With r²SCAN+rVV10, we obtain for the band of the rock of CH3 bonded to N (mixed with the antisymmetric N-C stretch of CH3 bonded to N; the 4th highest in wavenumber of 4 such; one mode per cell) at the reacting site after the step O-H* + O-Hf(C5H5)(NMe2)2* → (O)2Hf(C5H5)(NMe2)* + HNMe2 (earlier: HfCp(NMe2)3 binds at O-H and loses NMe2 as HNMe2) on a-SiO2 with 4.1 surface OH sites per nm² (1.5 nm² surface cell) (remark: one small patch, and a learned potential made the glass; the product may have lower forms) a contrib. of named motion to band of 45 %.

Calculations on the band of the skeletal bend at CH bonded to two C and Ru (mixed with the skeletal bend at CH bonded to two C and two Ru; antisymmetric Ru-C stretch of CH bonded to two C and Ru; the 4th highest in wavenumber of 4 such; one mode per cell) at the reacting site after the step RuCp2 → C10H9Ru* + H* (RuCp2 dissociates at a C-H bond of a ring) on pristine Ru(0001) (1.0 nm² surface cell) with r²SCAN+rVV10 (remark: the product may have lower forms) yield a contrib. of named motion to band of 34 %.

With r²SCAN+rVV10, we obtain for the band of the bend of OH bonded to Ga and In (mixed with the scissor of SiH2 bonded to two O; the 2nd highest in wavenumber of 5 such; one mode per cell) at the reacting site after the step O-SiH2(NEt2)* + H2O → O-SiH2(OH)* + HNEt2 (earlier: SiH2(NEt2)2 binds at O-H and loses NEt2 as HNEt2) on a-InGaZnO4 with 6.9 surface OH sites per nm² (1.2 nm² surface cell) (remark: one small patch, and a learned potential made the glass; the product may have lower forms) a contrib. of named motion to band of 63 %.

Calculations on the band of the wag of CH2 bonded to C and Rh (mixed with the rock of CH3 bonded to C; one mode per cell) at the reacting site after the step ZnEt2 → ZnEt* + Et* on pristine Rh(111) (1.0 nm² surface cell) with r²SCAN+rVV10 (remark: the product may have lower forms) yield a contrib. of named motion to band of 51 %.